Simulation summary

At the r²SCAN level, a (010) slab of HgZnS2 [Cm] (5.9 Å thick film) shows an ionization energy of 6.0 eV.

At the HISS level, phosphorus substituting for sulfur (site 2 of 6) in a sheet of W4MoS6Te4 (1 out of 18) (remark: doubtful) shows an ionization energy of 5.3 eV.

According to HSE06, a (010) slab of InAl3P3As [Cm] (6.0 Å thick film) has an ionization energy of 5.9 eV.

According to PBEsol, a (110)-cut slab of Mg2Cr2O7 (around 15 Å in thickness, indices relative to the ordered structure's axes) has an ionization energy of 4.9 eV.